Calculated properties

GGA-PBEsol run on Ga3PAsSb (space group P3m1), (11-20) surface, 8.2 Å film finished: ionization energy = 4.81 eV
HSE06@PBE run on Al2Si2O7 (space group C2/c), (001) surface, 13.2 Å film finished: ionization energy = 8.25 eV
r2SCAN+D3(BJ) run on CrSiTe3 (space group R-3, No. 148), 2D slab, 1 layer finished: ionization energy = 5.17 eV
GGA-PBE run on ordered Si0.5Ge0.5(11-20) (space group P3m1, No. 156), 3.9 Å film, hydrogen-capped finished: ionization energy = 4.99 eV
HSE06@PBE run on LuF3(10-10) (space group P-3m1, No. 164), 6.7 Å film finished: ionization energy = 11.28 eV
HSE06@PBE run on CdGeO3 (space group R-3c), (11-20) surface, 7.9 Å film finished: ionization energy = 7.77 eV
GGA-PBEsol run on In3NPSb(11-20) (space group P3m1, No. 156), 8.1 Å film finished: ionization energy = 4.62 eV
LDA run on ordered GaP0.2As0.8(11-20) (space group R3m, No. 160), 6.0 Å film finished: ionization energy = 5.27 eV
PBE0@PBE run on HfZrSe4 (space group C2/m), sheet, 3 layers (remark: doubtful: the step to a band edge, which was taken from another method's bands, may not hold here) finished: ionization energy = 6.22 eV
GGA-PBEsol run on In3AsSb2(0 1 0) (space group Imm2, No. 44), 13.5 Å film finished: ionization energy = 4.60 eV
HSE06@PBE run on thortveitite-type In2Ge2O7 (space group C2/m), (110) surface, 5.3 Å film finished: ionization energy = 8.81 eV
LDA run on BaSrBi (space group I4/mmm), (100) surface, 5.1 Å film finished: ionization energy = 0.40 eV
HSE run on InScAl2O6(0 1 0) (space group P2_1/c, No. 14), 5.1 Å film finished: ionization energy = 7.36 eV
r2SCAN+rVV10 run on tetragonal LaVO4 (space group I41/amd), (110) surface, 10.5 Å film finished: ionization energy = 7.42 eV
GGA-PBE run on WMoSe3Te (space group P2/m), sheet, 1 layer (remark: doubtful) finished: ionization energy = 4.83 eV
GGA-PBE run on 2H-AlP(11-20), 3.9 Å film finished: ionization energy = 5.98 eV
GGA-PBE run on SrCa2F6, thin (110)-oriented layer, about 10 Å thick ({111} on the underlying cubic axes) finished: ionization energy = 7.86 eV
PBE+D3 run on GaAlBi2 (space group P3m1), (11-20) surface, 6.7 Å film finished: ionization energy = 4.48 eV
GGA-PBE run on Ti2N2ClBr, 2D slab (remark: doubtful) finished: ionization energy = 6.20 eV
GGA-PBEsol run on ordered PbS0.8Te0.2(1 1 0) (space group I4/m, No. 87), 6.7 Å film finished: ionization energy = 4.25 eV
r²SCAN run on Rb5H4Cl(0 0 1) (space group I4/mmm, No. 139), 6.2 Å film finished: ionization energy = 3.76 eV
HSE06@PBE run on InAlPAs(11-20) (space group R3m, No. 160), 8.1 Å film finished: ionization energy = 5.68 eV
GGA-PBE run on SrAs2O6 (space group P-31m), (11-20) surface, 4.9 Å film finished: ionization energy = 6.60 eV
PBE0@PBE run on ZrS2, sheet finished: ionization energy = 7.27 eV
GGA-PBEsol run on Hf2ZrSeS5, neutral Se on the S site (SeS) (site 2 of 3) in a sheet, 36-atom cell finished: ionization energy = 6.09 eV
HSE06@PBE run on Ga3Te2Se (space group Cm, No. 8), 2D slab, 1 layer (remark: doubtful) finished: ionization energy = 5.54 eV
HSE06@PBE run on SiS2, (110) film, about 10 Å thick, with Te for the outermost S finished: ionization energy = 6.35 eV
RPBE run on LiAgCl2(1 1 0) (space group P4/mmm, No. 123), 13.3 Å film finished: ionization energy = 4.69 eV
PBE0@PBE run on Al2Se3(0 1 0) (space group Cc, No. 9), 13.4 Å film finished: ionization energy = 7.06 eV
PBE0@PBE run on beta-Si3N4(0001), 4.4 Å film finished: ionization energy = 7.14 eV
PBE+D3(BJ) run on β-InSe, 2D slab, 3 layers finished: ionization energy = 5.52 eV
r²SCAN run on BaH2(1 0 0) (space group Pnma, No. 62), 9.9 Å film finished: ionization energy = 4.95 eV